DFT results

Crystal; Symmetry; Case; Theory; EA [eV]
ordered SiTe0.5Se1.5(20-1) surface; Cm, #8; outermost layer Se, subsurface Se and 2 Si, from the bulk band edges; HSE06; 4.04
IrBiBa2O6(100) surface; P-1, #2; outermost layer half a plane of Bi, subsurface O, from the bulk band edges; HSE06; 2.48